First-principles data

crystal, symmetry, theory, formation energy [eV per atom], experimental value
L12 trinickel silicide, -, r²SCAN+D4, -0.46, formation enthalpy = -149.1 kJ/mol (298 K)
Ca₂AlNbO₆, #14, PBE+D3, -3.09, -